Compound; Symmetry; Method; Remark; ω_max(Γ) [1/cm]
Y4AgBiS8; R3m; r²SCAN+rVV10; without LO-TO splitting; 347
Ba3Sn2MoO9; C2/m; r²SCAN+U; without LO-TO splitting; 773
cubic B₆Co₂₀Mn₃; Fm3̄m, No. 225; r2SCAN; without LO-TO splitting; 571
orthorhombic Ba₃O₆V; Cmc2₁, No. 36; r2SCAN; "has imaginary modes; without LO-TO splitting"; 836
monoclinic Cs₂S₁₀Sb₂Sn₃; P2₁/c, No. 14; r²SCAN+rVV10; without LO-TO splitting; 366
orthorhombic AlO₄Ta; Pnc2, No. 30; r2SCAN; without LO-TO splitting; 893
tetragonal F₂Sr₂Te; I4/mmm, No. 139; r2SCAN; without LO-TO splitting; 288
ScAgPo2; P-3m1; r²SCAN+rVV10; without LO-TO splitting; 213